Calculations on Ca2SnS2O2 in Pbam with MACE-MPA-0 (machine-learned potential) (remark: doubtful: the cell and its end members may not have kept one structure) yield an enthalpy of mixing ΔH_mix from the Pbam end members Ca2SnO4 and Ca2SnS4 of 196.2 meV per atom.

With HSE06, we obtain for Ca4Sn2S3O5 in Pm (remark: doubtful: the cell and its end members may not have kept one structure) an enthalpy of mixing ΔH_mix from the Pbam end members Ca2SnO4 and Ca2SnS4 of 118.5 meV per atom.